Calculated properties

amorphous In-Ga-Zn oxide (In:Ga:Zn = 3:1:1), In atom (bonded to 5 O; 3.59 Å from the defect) at interstitial H (charge -1; as H on metal; nearest metals In at 1.9 Å, In at 1.9 Å, Ga at 3.2 Å, Ga at 3.3 Å and Ga at 3.3 Å) by HSE06 on r²SCAN geometries (remark: such values missed their lab check, which had only other elements; a learned potential made the glass; usually not the lowest form at this charge; the sign means little, as η is near 1) -> nuclear quadrupole interaction constant C_Q(¹¹⁵In) -285 MHz
Ga vacancy (V_Ga) near the heterojunction of pseudomorphic Al0.25Ga0.75N with GaN(0001), 4.2 Å inside GaN from its N-polar (000-1) interface with Al0.25Ga0.75N (interface 2), bonded to 4 N by HSE06 (remark: one site in one model; a metastable level; a broken-symmetry spin state; this method missed its lab check) -> trap energy ET − Ev in GaN band-edge reference, vertical transition +1 → 0 1.07 eV, ionic relaxation energy in charge state 0 after a vertical transition from charge state +1 0.36 eV, trap energy ET − Ev in GaN band-edge reference, vertical transition 0 → +1 0.29 eV, ionic relaxation energy in charge state +1 after a vertical transition from charge state 0 0.43 eV, mass-weighted atomic displacement on charge capture or emission, ΔQ (+1/0) 1.8 amu^½ Å